Computed values

Compound & Symmetry & Theory & Calculated band gap E_g [eV] & measured \\
\hline
cubic cadmium sulphide & #216 & PBE0@PBE & 2.75 & band gap = 2.4 eV (zincblende, 300 K, direct) \\
TaTiRu2 & #123 & r2SCAN meta-GGA & 0.00 & - \\